Calculated properties

crystal, space group, system, functional, result
monoclinic neodymium aluminum nitride (Nd2AlN3), "C2/c, No. 15", -, r2SCAN, shear elastic modulus 78 GPa; modulus of elasticity 199 GPa
rhombohedral indium gallium oxide (In7GaO12), "R-3, No. 148", -, "the study of doping limits (r2SCAN, against HSE06's band edges)", "Fermi-level limit for hole doping, measured upward from the top of the valence band 1.13 eV; n-type doping limit below the conduction band minimum -2.00 eV"
orthorhombic AgNiO2 (silver nickelate), "Pmmn, No. 59", (101) face, r2SCAN, WF 4.97 eV
CaV7O8, C2/m, -, r2SCAN+U, total magnetic moment per atom 0.00 μ_B/atom